Calculated properties

The band of the In-O stretch of OH bonded to In (one mode per cell) at the reacting site after the step In-O-H* + HfCl4 → In-O-HfCl3* + HCl (earlier: InMe3 binds at O-H and loses Me as CH4, then H2O replaces the grafted group's Me with OH, releasing CH4 (twice)) on α-cristobalite SiO2(101) surface with 4.9 single silanol groups per nm² (cell area 1.6 nm²) was studied in r2SCAN+rVV10 (remark: such values missed their lab check in r2SCAN+rVV10; the product may have lower forms), where its harmonic frequency ω equals 574 cm^-1 and its harmonic vibrational frequency upon H-to-D isotopic substitution equals 544 cm^-1.
The band of the Si-O stretch of OH bonded to Si (mixed with the motion of the slab's own bonds; the lower in wavenumber of 2 such; 7 modes per cell) at the reacting site before the step O-H* + HfCl4 → O-HfCl3* + HCl on OH-terminated Si(111) (one OH per surface Si atom) (cell area 1.2 nm²) was studied in r2SCAN+rVV10 (remark: an idealized termination), where its intensity-weighted band centre (harmonic) equals 802 cm^-1 and its harmonic vibrational frequency upon H-to-D isotopic substitution equals 808 cm^-1.